Simulation summary

compound & space group & system & functional & remark & result \\
\hline
RuPt7 & Fm-3m & - & optB88-vdW & doubtful: it includes the strain energy of another functional's geometry & heat of formation 0.0 eV per atom \\
TiNbMo4 & P-3m1 & - & GGA-PBEsol & - & lowest zone-center optical phonon frequency (negative if imaginary) 176.9 cm-1 \\
ordered CsK0.5Rb0.5Se & P-4m2 & - & r²SCAN & - & theoretical VBM–CBM gap 2.1 eV \\
Ga4SiO8 & C2/m & +3% isotropic strain within the (001) plane & r²SCAN & - & theoretical VBM–CBM gap 3.0 eV \\
HfZrGa & P63/mmc & - & GGA-PBEsol & - & heat of formation -0.4 eV per atom \\
Ti2Rh & I4/mmm & +1% isotropic strain within the (100) plane & r²SCAN & - & lowest zone-center optical phonon frequency (negative if imaginary) 168.6 cm-1 \\
Sn3Ge3Se2Te4 & Cm & - & rVV10 & doubtful: the cell's symmetry or starting geometry may have kept it from a lower structure; without LO-TO splitting & highest-frequency Γ mode without LO–TO splitting 161 cm-1 \\
Rb5AuI4 & I4/mmm & - & GGA-PBEsol & - & elastic-constant Debye temperature T_D 105.3 K \\
Al4NP2Bi & P-4m2 & - & DFT-LDA & - & compression modulus 88 GPa \\
half-Heusler TiPtGe & F-43m & -1.5% isotropic strain within the (110) plane & r²SCAN & - & theoretical VBM–CBM gap 1.0 eV \\
InPbSb & P63mc & - & GGA-PBEsol & - & compression modulus 36 GPa \\
ordered Ta0.25Nb0.75C & Pm-3m & - & HSE03 & - & density of electronic states g(E) within roughly 0.2 eV on either side of the Fermi level 0.288 states/eV per atom \\
gold(I) chloride (AuCl) & I4_1/amd & +1.5% isotropic strain within the (001) plane & SCAN & - & theoretical VBM–CBM gap 2.0 eV \\
ordered Cd0.25Zn0.75O & R3m & -0.8% isotropic strain within the (11-20) plane & r²SCAN & - & lowest zone-center optical phonon frequency (negative if imaginary) 38.14 cm-1 \\
ordered Cd0.5Hg0.5Se0.75Te0.25 & P3m1 & - & r²SCAN & - & lattice constant a 4.429 Å; lattice constant c 14.48 Å; density 6.686 g/cc; average nearest-neighbor distance 2.686 Å \\
BaHN & I4mm & - & PET-OMAD-S (machine-learned potential) & - & compression modulus 45 GPa \\
CsKPdGe2 & P-6m2 & +2% isotropic strain within the (10-10) plane & B3LYP & - & lowest zone-center optical phonon frequency (negative if imaginary) 17.85 cm-1 \\
Sr2Ag2AsPO8 & Amm2 & - & r²SCAN & - & mean clamped-ion dielectric constant 3.294; n_avg (long-wavelength limit, mean over directions) 1.815 \\
ordered Hg0.8Mg0.2S & R-3m & - & optB86b-vdW & doubtful: it includes the strain energy of another functional's geometry & heat of formation -0.4 eV per atom \\
Sc3NiCu2 & Cmmm & +3% isotropic strain within the (001) plane & GGA-PBEsol & without LO-TO splitting & highest-frequency Γ mode without LO–TO splitting 221 cm-1 \\
BaPdInSn & R3m & - & GGA-PBEsol & - & atomic volume 28 Å³/atom \\
K3Ag3Sb2 & R-3m & - & HLE16 & - & harmonic mean of the directional hole effective masses 0.925 m₀ \\
NbMo5PtAl & Pmm2 & - & HSE & - & theoretical VBM–CBM gap 0.0 eV \\
AuRhCuZn & F-43m & - & DFT-LDA & - & density of electronic states g(E) within roughly 0.2 eV on either side of the Fermi level 0.219 states/eV per atom; ⟨v_F⟩ 8.041 10⁵ m/s \\